Simulation summary

According to r²SCAN, EuIr2P2 (P3_221) has a formation enthalpy of -1.09 eV per atom.